Simulation summary

DFT (r2SCAN) predicts that the In_Sn-V_O associate in alpha-SnO (P4/nmm, no. 129) (defect charge of +1) (remark: such values missed their lab check, which had only other elements) has an initial-state contribution to the Sn 3d XPS binding-energy shift from the pristine crystal, averaged over 2 atoms 3.0 Å from the defect centre of 0.33 eV, an initial-state Sn 3d core-level shift ΔEB with respect to the perfect crystal for the atom at 3.1 Å from the defect centre of 0.31 eV, an initial-state Sn 3d core-level binding energy shift relative to the pristine crystal, averaged over 2 atoms at 3.8 Å from the defect center (lower value of 2 inequivalent site types at that distance) of 0.04 eV, an initial-state Sn 3d core-level binding energy shift relative to the pristine crystal, averaged over 2 atoms at 3.8 Å from the defect center (higher value of 2 inequivalent site types at that distance) of 0.12 eV, an initial-state contribution to the Sn 3d XPS binding-energy shift from the pristine crystal, averaged over 2 atoms 4.6 Å from the defect centre of 0.15 eV and a tin 3d initial-state core-level shift (CLS) in binding energy with respect to the pristine crystal, for the one atom with the lower value among 2 inequivalent types 4.8 Å from the center of the defect of 0.04 eV.